Computed values

According to r2SCAN+U, WSr₂Na₃O₆ (C2/m, No. 12) has a calculated VBM–CBM gap of 1.81 eV. According to HSE06, Pd₅Ba₄As₅ (Cmcm, No. 63) has a calculated VBM–CBM gap of 0.00 eV.